DFT-HSE06 run on LiScTl2F6 in Fm-3m, Cl_F defect, 1 of 18 replaced finished: computed maximum bandgap in the neighbourhood of the Fermi energy = 5.038 eV, computed electronic gap between occupied and empty levels = 5.038 eV
DD-PBE0 run on Zn2GeO4 in I41/amd, B substituting for Ge, 1 in 4 (remark: doubtful: a hybrid seldom loses a moment, so this one has probably kept a false state from its start) finished: computed maximum bandgap in the neighbourhood of the Fermi energy = 2.932 eV, computed electronic gap between occupied and empty levels = 0.000 eV, total magnetic moment per cell = 0.000 Bohr magnetons, largest on-site spin moment = 0.000 Bohr magnetons [observed: undoped Zn2GeO4 (R-3): band gap = 4.68 eV]
DFT-HSE06 run on Cs2AsBr5 in I4mm, K_Cs defect, 1 of 8 replaced finished: computed maximum bandgap in the neighbourhood of the Fermi energy = 3.516 eV, computed electronic gap between occupied and empty levels = 3.516 eV
HSE06@PBE run on GaAl5P6 in P31m, neutral Ga_Al defect (site 1 of 2), 36 atoms/cell finished: computed maximum bandgap in the neighbourhood of the Fermi energy = 2.562 eV, computed electronic gap between occupied and empty levels = 2.562 eV